| Compound | Space group | System | Theory | Result | measured |
|---|---|---|---|---|---|
| Ta3In | Pm-3n | - | r2SCAN | calculated density 14.68 g cm⁻³; E_coh per atom 6.49 eV atom⁻¹; DOS at the Fermi level 1.596 per eV per atom | - |
| CuZrO3 | P-1 | - | r2SCAN | calculated density 5.12 g cm⁻³; ΔE vs. competing phases 152 meV per atom; E_coh per atom 6.02 eV atom⁻¹ | - |
| Zn3WO6 | R-3 | - | r2SCAN | calculated density 7.15 g cm⁻³; ΔE vs. competing phases 97 meV per atom; E_coh per atom 4.76 eV atom⁻¹ | - |
| Li2HfO3 | C2/c | - | r2SCAN | calculated density 6.69 g cm⁻³; ΔE vs. competing phases -23 meV per atom; E_coh per atom 6.01 eV atom⁻¹ | Li2HfO3 (Cc): density = 6.54 g/cm³ (directly measured, not X-ray density) |
| Cr3Ni3Pd | Cm | - | r2SCAN | calculated density 8.39 g cm⁻³; ΔE vs. competing phases 108 meV per atom; E_coh per atom 4.01 eV atom⁻¹; DOS at the Fermi level 0.93 per eV per atom | - |
| LaSc3S6 | P21/c | no spin | r2SCAN+rVV10 | calculated density 3.52 g cm⁻³; E_coh per atom 5.85 eV atom⁻¹ | - |
| GaTaO2 | Cmmm | non-spin-polarized | r2SCAN | calculated density 7.53 g cm⁻³; E_coh per atom 6.17 eV atom⁻¹; DOS at the Fermi level 0.126 per eV per atom | - |
| Cu2HfO5 | P1 | - | r2SCAN | calculated density 7.35 g cm⁻³; ΔE vs. competing phases 146 meV per atom; E_coh per atom 5.21 eV atom⁻¹ | - |
| TaFe2As3 | P-6m2 | - | r2SCAN+rVV10 | calculated density 9.10 g cm⁻³; ΔE vs. competing phases 83 meV per atom; E_coh per atom 4.81 eV atom⁻¹; DOS at the Fermi level 0.31 per eV per atom | - |
| chalcopyrite MgSnSb2 | - | - | r2SCAN+rVV10 | calculated density 4.68 g cm⁻³; ΔE vs. competing phases 22 meV per atom; E_coh per atom 2.91 eV atom⁻¹ | - |
| MgNpRuO6 | P321 | - | r2SCAN | calculated density 7.25 g cm⁻³; ΔE vs. competing phases 44 meV per atom; E_coh per atom 5.64 eV atom⁻¹ | - |
| Th2Co3P2N2 | I4mm | - | r2SCAN+rVV10 | calculated density 9.70 g cm⁻³; E_coh per atom 6.04 eV atom⁻¹; DOS at the Fermi level 0.427 per eV per atom | - |
| Ba8CeSnIr4O24 | R-3m | - | r2SCAN | calculated density 7.60 g cm⁻³; ΔE vs. competing phases 9 meV per atom; E_coh per atom 5.35 eV atom⁻¹ | - |
| ordered InAs0.2P0.8 | R3m | - | r2SCAN+rVV10 | calculated density 4.94 g cm⁻³; ΔE vs. competing phases 4 meV per atom; E_coh per atom 3.40 eV atom⁻¹ | - |
| BiSnF5 | P2_1/c | - | r2SCAN+rVV10 | calculated density 6.69 g cm⁻³; ΔE vs. competing phases 17 meV per atom; E_coh per atom 4.05 eV atom⁻¹ | - |
| Ir2AsO5 | P2/m | - | r2SCAN+rVV10 | calculated density 9.31 g cm⁻³; ΔE vs. competing phases 134 meV per atom; E_coh per atom 4.98 eV atom⁻¹; DOS at the Fermi level 0.31 per eV per atom | - |
| LiZn3Sb5 | P-43m | - | r2SCAN+D4 | calculated density 5.49 g cm⁻³; ΔE vs. competing phases 148 meV per atom; DOS at the Fermi level 0.16 per eV per atom | - |
| IrZn2Sb | C2/m | - | r2SCAN+rVV10 | calculated density 10.76 g cm⁻³; ΔE vs. competing phases 59 meV per atom; E_coh per atom 3.70 eV atom⁻¹; DOS at the Fermi level 0.28 per eV per atom | - |
| tP4-B2CO | - | - | r2SCAN | calculated density 3.21 g cm⁻³; ΔE vs. competing phases 182 meV per atom; E_coh per atom 6.65 eV atom⁻¹ | - |
| V3Sb2 | P2_1/m | - | r2SCAN+rVV10 | calculated density 7.28 g cm⁻³; E_coh per atom 4.32 eV atom⁻¹; DOS at the Fermi level 0.248 per eV per atom | V3Sb2 (Fe3Sn2 type, R-3m): density = 7.27 g/cm³ (X-ray density, X-ray diffraction) |
| BaLaMnF7 | I4mm | - | r2SCAN+U | calculated density 5.08 g cm⁻³; ΔE vs. competing phases 273 meV per atom | - |
| In2Te3 (indium(III) telluride) | Imm2 | - | r2SCAN+rVV10 | calculated density 5.64 g cm⁻³; E_coh per atom 2.97 eV atom⁻¹ | In2Te3 (F-43m): cohesive energy = 2.72 eV per atom (heats of formation); In2Te3 (fcc, F-43m): density = 5.78 g/cm³ |
| Ta5F | C2/m | non-spin-polarized | r2SCAN | calculated density 15.21 g cm⁻³; E_coh per atom 7.42 eV atom⁻¹; DOS at the Fermi level 0.889 per eV per atom | - |
| Ta3MoMn4 | Im-3m | - | r2SCAN | calculated density 12.86 g cm⁻³; ΔE vs. competing phases 111 meV per atom; E_coh per atom 5.31 eV atom⁻¹; DOS at the Fermi level 0.38 per eV per atom | - |
| Zn2In2Se5 | P63/mmc | - | r2SCAN+rVV10 | calculated density 5.28 g cm⁻³; ΔE vs. competing phases 108 meV per atom; E_coh per atom 3.11 eV atom⁻¹ | - |
| Co13Ni10B6 | Fm-3m | - | PBEsol | calculated density 8.63 g cm⁻³; ΔE vs. competing phases 48 meV per atom; DOS at the Fermi level 1.00 per eV per atom | - |
| CaSc2Si2 | P4/mbm | - | r2SCAN | calculated density 2.93 g cm⁻³; ΔE vs. competing phases 193 meV per atom; E_coh per atom 4.45 eV atom⁻¹; DOS at the Fermi level 0.57 per eV per atom | - |
| Li2Y2FeS5 | Cm | - | r2SCAN | calculated density 3.35 g cm⁻³; ΔE vs. competing phases 24 meV per atom | - |
| LiCoBr2F | P2_1/m | - | r2SCAN+U | calculated density 4.20 g cm⁻³; ΔE vs. competing phases 17 meV per atom | - |
| GeTcO3 | R-3 | - | r2SCAN | calculated density 5.05 g cm⁻³; ΔE vs. competing phases 131 meV per atom; E_coh per atom 5.19 eV atom⁻¹ | - |
| Pd5As3 | Pmc2_1 | - | r2SCAN+rVV10 | calculated density 9.71 g cm⁻³; ΔE vs. competing phases 44 meV per atom; E_coh per atom 4.26 eV atom⁻¹; DOS at the Fermi level 0.50 per eV per atom | - |
| LaMnHfO5 | P2_1 | - | r2SCAN+U | calculated density 7.07 g cm⁻³; ΔE vs. competing phases 65 meV per atom | - |